Calculated properties

Formula & System & Method & Remark & Result \\
\hline
amorphous Ga-Zn-O with Ga:Zn = 2:1 & O atom (neighbours Ga at 1.82 Å (which has 5 O), Zn at 1.90 Å (4 O), Zn at 1.94 Å (4 O)), defect-free, quenched sample 3, 1 eV broadening, energy scale calibrated to ZnO's measured peak & r2SCAN with a full core hole & such values missed their lab check; a learned potential made the glass & O K-edge absorption threshold (taken at a cross-section of 0.25 Mb) 532.28 eV; centroid energy of the O K-edge absorption spectrum between 528 and 548 eV 538.66 eV; location of the 1st of 3 maxima in the O K-edge absorption cross-section 535.3 eV; position of the 2nd of 3 oxygen K-edge absorption peaks 538.5 eV; energy of the 3rd of 3 peaks in the O K-edge XAS spectrum 542.2 eV \\
amorphous In-Ga-O with In:Ga = 2:1 & O atom (neighbours Ga at 1.93 Å (which has 4 O), In at 2.11 Å (5 O), In at 2.28 Å (6 O), In at 2.44 Å (6 O)), defect-free, quenched sample 6, 1 eV broadening, energy scale calibrated to ZnO's measured peak & r2SCAN with half a core hole & such values missed their lab check; a learned potential made the glass & O K-edge absorption threshold (taken at a cross-section of 0.25 Mb) 531.96 eV; centroid energy of the O K-edge absorption spectrum between 528 and 548 eV 538.51 eV; location of the 1st of 2 maxima in the O K-edge absorption cross-section 533.9 eV; position of the 2nd of 2 oxygen K-edge absorption peaks 539.1 eV \\
amorphous In-Zn-O with In:Zn = 1:5 & O atom (neighbours Zn at 1.96 Å (which has 4 O), Zn at 1.98 Å (4 O), Zn at 2.13 Å (4 O), In at 2.17 Å (5 O); 2.84 Å from the defect) at an O vacancy (charge 0; the missing O was bonded to 4 Zn; nearest metals Zn at 1.7 Å, Zn at 1.9 Å, Zn at 2.1 Å, Zn at 2.8 Å and Zn at 2.9 Å), 1 eV broadening, energy scale calibrated to ZnO's measured peak & LAK with a full core hole on r2SCAN geometries & such values missed their lab check; a learned potential made the glass; it may ionize in a larger cell & O K-edge absorption threshold (taken at a cross-section of 0.25 Mb) 531.61 eV; centroid energy of the O K-edge absorption spectrum between 528 and 548 eV 538.30 eV; location of the 1st of 5 maxima in the O K-edge absorption cross-section 532.7 eV; position of the 2nd of 5 oxygen K-edge absorption peaks 534.0 eV; energy of the 3rd of 5 peaks in the O K-edge XAS spectrum 537.9 eV; X-ray absorption peak energy Ep (O K edge, 4th of 5 peaks) 542.7 eV \\
a-InGaZnO (In:Ga:Zn = 3:2:1) & O atom (of those within 4 Å) whose 1s level changes most at an O vacancy (charge 0) & r2SCAN with half a core hole & such values missed their lab check; a learned potential made the glass; some sites may ionize in a larger cell; some sites aren't minima in HSE06; some sites include a lasting rearrangement of the glass & onset energy E_onset of the O K absorption edge at 0.25 Mb (average of the 7 sites with a first coordination shell of 1 In, 1 Ga and 1 Zn, 1 eV broadening, calibrated against the measured ZnO peak) 531.60 eV; center of gravity of the O K-edge absorption from 528 to 548 eV (mean of 32 sites, 1 eV broadening, energy scale calibrated to the measured ZnO peak) 538.65 eV; center of gravity of the O K-edge absorption spectrum between 528 and 548 eV (broadened by 1 eV, calibrated against the measured peak of ZnO, lowest of 32 sites) 537.75 eV; O K-edge XANES centroid energy (max. of 32 sites, range 528–548 eV, broadening 1 eV, calibrated to the expt. ZnO peak) 539.56 eV; 1σ(E_centroid) for O K-edge XAS over 32 sites 0.45 eV; normalized first moment of the O K-edge XAS (528 to 548 eV, 1 eV broadening, aligned to the measured ZnO peak), averaged across the 7 sites with bonds to 2 In and 1 Ga 538.57 eV \\